compound, functional, remark, result
amorphous Hf62Nb20Al18 oxide, r2SCAN with HSE06's shift, a learned potential made the glass, calculated Tauc-plot optical bandgap 4.31 eV; n (λ = 633 nm) 2.103
a-Ta0.8Nb0.13Ti0.07O2.465, r2SCAN+rVV10, a learned potential made the glass, density (d) 6.804 g/cm^3; modulus of elasticity 87.1 GPa; mean cation coordination number 5.58; average bond length 1.952 Å; formation energy per atom -3.01 eV atom⁻¹
a-La0.32Zr0.29Mg0.21Hf0.18O1.63, r2SCAN+rVV10, a learned potential made the glass, density (d) 6.141 g/cm^3; modulus of elasticity 115 GPa; mean cation coordination number 6.21; average bond length 2.243 Å; formation energy per atom -3.58 eV atom⁻¹
a-(SnO2)0.437(ZnO)0.414(In2O3)0.149, r2SCAN with HSE06's shift, a learned potential made the glass, n (λ = 633 nm) 2.107
a-Y0.39Ta0.36Ti0.25O1.985, r2SCAN with HSE06's shift, a learned potential made the glass, calculated Tauc-plot optical bandgap 4.60 eV; n (λ = 633 nm) 2.125
amorphous As42Ag23Se35, r2SCAN with HSE06's shift, a learned potential made the glass, n (λ = 1550 nm) 4.218
a-In0.38Sn0.38Mg0.24O1.57, r2SCAN meta-GGA, a learned potential made the glass, static dielectric constant ε0 14.4
amorphous Si72Al17B11 oxynitride with 41% N, r2SCAN meta-GGA, a learned potential made the glass, static dielectric constant ε0 6.19
amorphous B52H33Si15 at 1.622 g/cm³, r2SCAN meta-GGA, a learned potential made the glass, static dielectric constant ε0 8.62
amorphous Ge40Se39Te21, r2SCAN with HSE06's shift, "a learned potential made the glass; this method failed a lab check: Tauc gap, between like materials", calculated Tauc-plot optical bandgap 0.873 eV
a-As18Sb27Te55, r2SCAN+rVV10, a learned potential made the glass, density (d) 5.697 g/cm^3; modulus of elasticity 21.2 GPa; average coordination number 2.62; average bond length 2.798 Å; formation energy per atom 0.0490 eV atom⁻¹
amorphous Sb45As21Te26Se8, r2SCAN with HSE06's shift, a learned potential made the glass, n (λ = 1550 nm) 5.380
a-Ge0.89Zn0.11O1.89, r2SCAN with HSE06's shift, a learned potential made the glass, calculated Tauc-plot optical bandgap 4.42 eV; n (λ = 633 nm) 1.675
a-La0.54Zr0.32Si0.14O1.73, r2SCAN+rVV10, a learned potential made the glass, density (d) 5.616 g/cm^3; modulus of elasticity 91.2 GPa; mean cation coordination number 6.29; average bond length 2.301 Å; formation energy per atom -3.64 eV atom⁻¹
a-Sn0.56Zr0.28In0.16O1.92, r2SCAN with HSE06's shift, a learned potential made the glass, n (λ = 633 nm) 2.071
a-Ta0.69Zn0.31O2.035, r2SCAN+rVV10, a learned potential made the glass, density (d) 7.472 g/cm^3; modulus of elasticity 104 GPa; mean cation coordination number 5.40; average bond length 1.982 Å; formation energy per atom -2.74 eV atom⁻¹